Simulation summary

Task: estimate the LAK result for H_i in a stack of amorphous HfO2 between W(110) electrodes at 6.2 excess O per square nanometre (3.8 Å inside the electrode from interface 1, 8.8×10¹³ per cm²) (remark: one site in one model).
Answer: Q_Bader(H) -0.66 e